Task: estimate the r²SCAN result for Ca4Ni3C5 (#12).
Answer: bulk elastic modulus 87 GPa

Task: estimate the r2SCAN+rVV10 result for Sn5Se4 (#14).
Answer: bulk elastic modulus 28 GPa

Q: What does r²SCAN give for Rb2MnTe2 (#72)?
A: The bulk elastic modulus is 17 GPa.

Task: estimate the r²SCAN result for Ti4MoN4 (#87).
Answer: bulk elastic modulus 274 GPa

Q: What does r²SCAN give for Zr7Ta8VC16 (P-1)?
A: The bulk elastic modulus is 276 GPa.

Q: What does r²SCAN give for KZr12Te16 (#2)?
A: The bulk elastic modulus is 49 GPa.

Q: What does r²SCAN give for La11In8Ga12ZrO48 (#22)?
A: The bulk elastic modulus is 150 GPa.

Q: What does r²SCAN give for Mn3Al9Si (#194)?
A: The bulk elastic modulus is 117 GPa.

Q: What does r²SCAN give for Li2PtGa (#216)?
A: The bulk elastic modulus is 92 GPa.

Q: What does r²SCAN give for AcPtAl (#198)?
A: The bulk elastic modulus is 77 GPa.

Task: estimate the r²SCAN result for Ta4Nb3 (#166).
Answer: bulk elastic modulus 191 GPa

Task: estimate the r²SCAN result for Al2SnTe (#122).
Answer: bulk elastic modulus 47 GPa